When the (11-20) surface of Sc2PBi (P63/mmc) (9.4 Å film) is calculated with r2SCAN+SOC (remark: doubtful: it includes the strain energy of another functional's geometry), the E_surf is 1.17 J/m².